{"compound": "orthorhombic SrCuScS3", "space_group": "Cmcm, no. 63", "method": "HSE", "formation enthalpy [eV/atom]": -1.81}
{"compound": "tetragonal BaCaZn", "space_group": "P4/nmm, no. 129", "method": "r2SCAN+rVV10", "formation enthalpy [eV/atom]": -0.13}
{"compound": "tetragonal antimony oxysulfide (Sb2OS2)", "space_group": "P4/nmm, no. 129", "method": "rev-vdW-DF2", "formation enthalpy [eV/atom]": -0.64}
{"compound": "chalcopyrite NaPN2", "space_group": "I-42d", "method": "r²SCAN", "formation enthalpy [eV/atom]": -0.81}
{"compound": "Ti3GeN2", "space_group": "P63/mmc", "method": "r²SCAN", "formation enthalpy [eV/atom]": -1.51}
{"compound": "cubic Ba2HfTiO6", "space_group": "Fm-3m, no. 225", "method": "r²SCAN", "formation enthalpy [eV/atom]": -3.53}
{"compound": "cubic MgRhSb", "space_group": "F-43m, no. 216", "method": "r²SCAN", "formation enthalpy [eV/atom]": -0.57}
{"compound": "tetragonal Y3CSb", "space_group": "P4/mbm, no. 127", "method": "rev-vdW-DF2", "formation enthalpy [eV/atom]": -0.73}
{"compound": "orthorhombic lutetium molybdate", "method": "r²SCAN", "formation enthalpy [eV/atom]": -2.70}
{"compound": "tetragonal Sr4MnAs4", "space_group": "P4_2/nmc, no. 137", "method": "r²SCAN", "formation enthalpy [eV/atom]": -1.15}
{"compound": "α-beryllium monoxide", "method": "r²SCAN", "formation enthalpy [eV/atom]": -2.98, "measured": "formation enthalpy -610 kJ/mol, or -3.16 eV/atom (298 K)"}
{"compound": "monoclinic Nb8GaC4", "space_group": "C2/m, no. 12", "method": "r²SCAN", "formation enthalpy [eV/atom]": -0.53}
{"compound": "monoclinic AgSbTe", "space_group": "C2/m, no. 12", "method": "r2SCAN+rVV10", "formation enthalpy [eV/atom]": -0.03}
{"compound": "rhombohedral Sr3Pt2", "space_group": "R-3, no. 148", "method": "r2SCAN+rVV10", "formation enthalpy [eV/atom]": -0.77}
{"compound": "orthorhombic MnCr2O8", "space_group": "Pnnm, no. 58", "method": "r2SCAN+U", "formation enthalpy [eV/atom]": -1.61}
{"compound": "Sr2P2Se6", "space_group": "P21/c", "method": "r2SCAN+rVV10", "formation enthalpy [eV/atom]": -1.14}